DFT results

tetragonal Ag2Y (I4/mmm) / PBEsol / density 8.236 g/cm³ / mean distance to the nearest neighbour 2.977 Å / lattice constant a 3.672 Å / lattice constant c 9.109 Å / mean distance from the Y site to its 10 nearest neighbours 3.022 Å [experiment: a = 3.701, c = 9.201 Å (MoSi2 type)]
orthorhombic AlB2P3 (Imm2) / PBEsol / density 2.771 g/cm³ / mean distance to the nearest neighbour 2.032 Å / lattice constant a 3.366 Å / lattice constant b 10.25 Å / lattice constant c 4.917 Å / mean distance from B to its 4 nearest neighbours 2.000 Å
L10 CuNi / PBEsol / density 9.447 g/cm³ / mean distance to the nearest neighbour 2.461 Å / lattice constant a 2.461 Å / lattice constant c 3.549 Å / mean distance from the Ni site to its 12 nearest neighbours 2.477 Å
rhombohedral Ni3Mg2N (R-3m) / PBEsol / density 5.802 g/cm³ / mean distance to the nearest neighbour 2.305 Å / lattice constant a 4.822 Å / lattice constant c 10.18 Å / mean distance from the N site to its 6 nearest neighbours 2.194 Å